chalcopyrite InAgS₂ in I4̄2d, no. 122, Zr-for-In substitution, 25% Zr doping by PBEsol (remark: doubtful: the moment doesn't fit the electron count, so bands are partly filled on this k-mesh) => net spin magnetisation per cell 0.624 Bohr magnetons, highest spin magnetic moment among all atomic sites 0.229 Bohr magnetons
bismuth indium telluride Bi₃InTe₆ in Cm, no. 8, Zr-for-Bi substitution (site 3 of 3), substitution level 1/9 by r2SCAN+D3(BJ) (remark: doubtful) => net spin magnetisation per cell 0.996 Bohr magnetons